First-principles data

[HISS] plutonium(III) oxysulfide (Pu₂O₂S) (space group P-3m1, trigonal): total magnetic moment per atom = 2.00 μB per atom
[HISS] Fe₃N₂ (space group Pnma, orthorhombic), (001)-oriented surface, 22.0 Å film: total magnetic moment per atom = 1.89 μB per atom
[r2SCAN] CaFe₂SiP, (100) thin film, about 8 Å thick, with Ba for the outermost Ca (remark: doubtful: the cell isn't fully relaxed): total magnetic moment per atom = 0.88 μB per atom
[PBEsol] Fe₃Si₄ (space group C2/m, monoclinic), (010)-oriented surface, 9.0 Å film (remark: doubtful: the cells may be in different spin or electronic states, so their differences needn't come from the stated change): total magnetic moment per atom = 0.25 μB per atom
[vdW-DF-cx] Co₃AuSn₂, (10-10) thin film, about 11 Å thick (on the ordered crystal's own axes), with Bi for the outermost Sn: total magnetic moment per atom = 0.32 μB per atom
[r2SCAN] MoCo₂ (space group Cmcm, orthorhombic), (001)-oriented surface, 4.1 Å film: total magnetic moment per atom = 0.95 μB per atom
[PBEsol] CaEuFe₄Si₄ (space group Cmmm, orthorhombic): total magnetic moment per atom = 0.85 μB per atom
[PBEsol] UHg2 (space group P6/mmm): total magnetic moment per atom = 1.08 μB per atom
[LDA] Co (space group P6/mmm): total magnetic moment per atom = 1.57 μB per atom; vs measured: Co (hcp, P63/mmc): saturation moment per atom 1.7 μB
[HISS] Ru₃Co₃Ni₂Al₄ (space group P2/m, monoclinic), (100)-oriented surface, 12.1 Å film: total magnetic moment per atom = 0.81 μB per atom
[HSE06] Mn₂IrRh₂PtAlGa (space group I2₁2₁2₁, orthorhombic): total magnetic moment per atom = 1.18 μB per atom
[PBEsol] L21 NbCo₂Al, (110)-oriented surface, 8.3 Å film: total magnetic moment per atom = 0.07 μB per atom